DFT results

r²SCAN+D3(BJ)-ATM gives Zn<sub>2</sub>HfO<sub>4</sub> (#12) (remark: without LO-TO splitting) an ω<sub>max</sub>(Γ) of 740 cm-1.
GGA-PBEsol gives Ba<sub>2</sub>LaNbO<sub>6</sub> (#12) (+2% uniaxial strain along [100]) (remark: without LO-TO splitting) an ω<sub>max</sub>(Γ) of 749 cm-1.